DFT results

compound	space group	system	functional	calculated widest gap near the Fermi level [eV]	calculated gap between filled and empty levels [eV]
Si₆C₅Ge	P31m	neutral point defect V_C (site 2 of 2), periodic cell with 36 atoms	PBE	0.381	0.000